zircon (ZrSiO₄), point defect Pdᵢ, in the energetically most favorable arrangement on its migration route by PBEsol (remark: a rival form or path lies close; not checked against measurements) => minimum principal component of the elastic dipole tensor for q = 0 (positive = expansive) 11.7 eV, second-largest principal component of the elastic dipole tensor for charge state 0 (positive if the defect expands the lattice) 13.0 eV, largest principal value of the elastic dipole tensor in charge state 0 (positive for lattice expansion) 16.1 eV
diamond cubic Si (Fd-3m), Al on Si's site next to Bi on Si's site, in its lowest form at each charge by r2SCAN => minimum principal component of the elastic dipole tensor for q = 0 (positive = expansive) 11.2 eV, second-largest principal component of the elastic dipole tensor for charge state 0 (positive if the defect expands the lattice) 12.4 eV, largest principal value of the elastic dipole tensor in charge state 0 (positive for lattice expansion) 12.4 eV
wurtzite GaN (P63mc), O on N's site next to Sn on Ga's site, in its lowest form at each charge by HSE06 (remark: not checked against measurements) => minimum principal component of the elastic dipole tensor for q = 0 (positive = expansive) 9.4 eV, second-largest principal component of the elastic dipole tensor for charge state 0 (positive if the defect expands the lattice) 9.7 eV, largest principal value of the elastic dipole tensor in charge state 0 (positive for lattice expansion) 17.6 eV
4H-SiC (P63mc), Si on C's site next to interstitial O, in its lowest form at each charge by r2SCAN (remark: not checked against measurements) => minimum principal component of the elastic dipole tensor for q = 0 (positive = expansive) 26.9 eV, second-largest principal component of the elastic dipole tensor for charge state 0 (positive if the defect expands the lattice) 27.8 eV, largest principal value of the elastic dipole tensor in charge state 0 (positive for lattice expansion) 43.8 eV
α-Al₂O₃ (R3̄c), point defect Pb_Al, lowest-energy structure taken separately for each charge by DD-r2SCAN (remark: the supercell may bias an open shell's anisotropy; not checked against measurements) => minimum principal component of the elastic dipole tensor for q = 0 (positive = expansive) 18.6 eV, second-largest principal component of the elastic dipole tensor for charge state 0 (positive if the defect expands the lattice) 29.8 eV, largest principal value of the elastic dipole tensor in charge state 0 (positive for lattice expansion) 29.8 eV
diamond-cubic Ge (Fd-3m), Pt on Ge's site, in its lowest form at each charge by HSE06 => minimum principal component of the elastic dipole tensor, charge state +1, Fermi level at the valence band maximum (positive for expansion) -3.1 eV, middle of the three eigenvalues of the elastic dipole P, charge state q = +1, Fermi level pinned at the VBM, P > 0 for expansion -2.5 eV, highest principal component of the elastic dipole tensor, P_max (charge state +1, Fermi level at the valence band maximum, positive for expansion of the host) 4.5 eV
polar orthorhombic HfO₂ (Pca2₁), Y_Hf-Ta_Hf, lowest-energy structure taken separately for each charge by DD-r2SCAN (remark: the supercell may bias an open shell's anisotropy; not checked against measurements) => minimum principal component of the elastic dipole tensor, charge state -1, Fermi level at the valence band maximum (positive for expansion) 4.9 eV, middle of the three eigenvalues of the elastic dipole P, charge state q = -1, Fermi level pinned at the VBM, P > 0 for expansion 10.4 eV, highest principal component of the elastic dipole tensor, P_max (charge state -1, Fermi level at the valence band maximum, positive for expansion of the host) 12.4 eV
α-quartz SiO₂ (P3₂21), Fᵢ-Sn_Si, lowest-energy structure taken separately for each charge by HSE06 (remark: not checked against measurements) => minimum principal component of the elastic dipole tensor, charge state -1, Fermi level at the valence band maximum (positive for expansion) 2.6 eV, middle of the three eigenvalues of the elastic dipole P, charge state q = -1, Fermi level pinned at the VBM, P > 0 for expansion 6.3 eV, highest principal component of the elastic dipole tensor, P_max (charge state -1, Fermi level at the valence band maximum, positive for expansion of the host) 14.1 eV
zinc-blende GaAs (F4̄3m), V_Ga-Fe_Ga, in the energetically most favorable arrangement on its migration route by HSE06 (remark: the same calculation in r2SCAN missed its lab check) => minimum principal component of the elastic dipole tensor, charge state -3, Fermi level at the valence band maximum (positive for expansion) -7.4 eV, middle of the three eigenvalues of the elastic dipole P, charge state q = -3, Fermi level pinned at the VBM, P > 0 for expansion -4.7 eV, highest principal component of the elastic dipole tensor, P_max (charge state -3, Fermi level at the valence band maximum, positive for expansion of the host) -3.7 eV
monoclinic ZrO₂ (P2₁/c), vanadium replacing Zr, lowest-energy structure taken separately for each charge by HSE06 (remark: not checked against measurements) => minimum principal component of the elastic dipole tensor, charge state +1, Fermi level at the valence band maximum (positive for expansion) -14.2 eV, middle of the three eigenvalues of the elastic dipole P, charge state q = +1, Fermi level pinned at the VBM, P > 0 for expansion -5.1 eV, highest principal component of the elastic dipole tensor, P_max (charge state +1, Fermi level at the valence band maximum, positive for expansion of the host) 4.9 eV